{"compound": "Au2AgTe4", "space_group": "C2/c, #15", "system": "neutral vacancy on the silver sublattice (VAg), 28-atom cell, from the pure elements", "method": "DFT-r2SCAN", "formation energy [eV]": 0.82}
{"compound": "HgGeF6", "space_group": "R-3, #148", "system": "oxygen on the fluorine site (OF), 1 in 24", "method": "r2SCAN+D3(BJ)", "net spin moment of the cell [μB]": 1, "largest spin moment on one atom [μB]": 0.845}
{"compound": "TiPt3Te8", "space_group": "P-3m1", "method": "r2SCAN+D3(BJ)", "lattice constant a [Å]": 3.995, "lattice constant c [Å]": 22.30}
{"compound": "SrBi2O4", "space_group": "C2/m", "system": "Na substituting for Sr, 1 in 4", "method": "rVV10", "substitution energy [eV]": 4.75}